r²SCAN+rVV10 run on Ba2Cd2As3 (C2/m) finished: Pugh ratio (K/G) = 1.60, longitudinal speed of sound = 3.84 km/s, shear wave velocity = 2.24 km/s, mean sound speed = 2.48 km/s, Θ_D = 242 K, lower limit of lattice thermal conductivity = 0.49 W/(m·K)